First-principles data

## Al4NPAs2 (R3m, no. 160)
r2SCAN results
ΔH_f: -0.6 eV atom⁻¹

## Sr2ZrRuO6 (P4/mmm, no. 123), pressure: 10 GPa
PBE results
a-axis lattice constant: 4.000 Å
lattice parameter c: 8.001 Å
crystallographic density D_x: 6.012 g cm⁻³
average nearest-neighbor distance: 2.141 Å
mean distance between the zirconium site and the 6 closest atoms: 2.017 Å

## Re2AgGa (P4/mmm, no. 123), pressure: 8 GPa
r2SCAN results
atomic volume: 14 A^3/atom

## Ti (Fm-3m, no. 225)
TPSS results
D(E) averaged from about 0.2 eV below to about 0.2 eV above E_F: 1.680 states/eV per atom
Fermi-surface average of v_F: 3.346 10⁵ m/s

## ScB12 (Fm-3m, no. 225), -0.75% (110) biaxial strain
PBEsol results
E_strained − E_unstrained: 1.897 meV/atom
half-trace of the in-plane stress tensor (compression negative): -4.335 GPa

## Y2ScAlO6 (P-6m2, no. 187), pressure: 3 GPa
HSE06 results
theoretical smallest valence-to-conduction band gap at the same k-point: 4.924 eV

## RuIr2Co (C2/m, no. 12), -1.6% (001) biaxial strain
WC results
net magnetic moment μ: 0.3 μB per atom

## TiTaAl2 (I4/mmm, no. 139)
r2SCAN results
D(E) averaged from about 0.2 eV below to about 0.2 eV above E_F: 0.544 states/eV per atom
Fermi-surface average of v_F: 4.721 10⁵ m/s

## CuRhO2 (R-3m, no. 166), pressure: 6 GPa
LDA results
D(E) averaged from about 0.2 eV below to about 0.2 eV above E_F: 0.946 states/eV per atom

## Ba3HfTi2O9 (Pmm2, no. 25)
PBE0 results
theoretical smallest valence-to-conduction band gap at the same k-point: 4.729 eV

## AgNaO (P4/mmm, no. 123), pressure: 2.5 GPa
PBEsol results
remark: without LO-TO splitting
top zone-centre optical mode: 630 cm-1

## Ge3SiO8 (P2/m)
r2SCAN results
mean distance between the germanium site and the 6 closest atoms: 1.883 Å

## NbSiAs (P4/nmm, no. 129)
PBE results
ΔH_f: -0.6 eV atom⁻¹

## TiCo (Pm-3m, no. 221), +0.75% (001) biaxial strain
MEAM (force field) results
E_strained − E_unstrained: 1.434 meV/atom
half-trace of the in-plane stress tensor (compression negative): 2.463 GPa

## Sn5Si3 (P-43m)
MACE-MPA-0 (machine-learned potential) results
lowest zone-centre optic mode frequency (negative when imaginary): 52.40 cm-1

## GaN (P6_3/mmc, no. 194)
PBE results
lowest zone-centre optic mode frequency (negative when imaginary): -43.11 cm-1
ε_∞ (isotropic average): 9.321
measured: GaN (P63mc): electronic permittivity 5.35

## MgMnF4 (Cmmm), +1% uniaxial strain along [010]
PBE results
atomic volume: 13 A^3/atom

## Ga4Al2N3As3 (P3m1, no. 156)
r2SCAN results
theoretical energy gap: 0.0 eV

## ZrNbO4 (Pmc2_1, no. 26)
PBE results
atomic volume: 12 A^3/atom

## GeSi2 (Imm2), at 2 GPa
PBEsol results
longest center-to-vertex distance in the Si coordination polyhedron: 2.390 Å
relative change in volume ΔV/V_0: -2.193 %

## Sc3AlO6 (R3, no. 146)
mBJ results
remark: doubtful
harmonic average of the effective mass of holes over crystal directions: 1.832 m_e

## BaGdCuTe3 (Cmcm)
PBE+U results
atomic volume: 32 A^3/atom

## TaMoS4 (P-6m2, no. 187)
LDA results
D(E) averaged from about 0.2 eV below to about 0.2 eV above E_F: 0.392 states/eV per atom
Hill-averaged shear modulus G_H: 42.01 GPa
Hill Young's modulus E_H: 104.5 GPa
C11: 228.0 GPa
C12: 68.17 GPa
C13: 11.90 GPa

## GaAlSb2 (R3m)
PET-OMat-S+D3(BJ) (machine-learned potential) results
Hill-averaged shear modulus G_H: 29.25 GPa
Hill Young's modulus E_H: 73.50 GPa
C11: 95.39 GPa
C12: 30.93 GPa
C13: 24.55 GPa
C33: 102.2 GPa